Simulation summary

Compound & Space group & Case & Theory & Electronic DOS in a window of about ±0.2 eV centered on the Fermi energy [states/eV per atom] \\
\hline
V3Sb & Pm-3n & on the lattice of Nb3Sb & DFT (r2SCAN) & 0.646 \\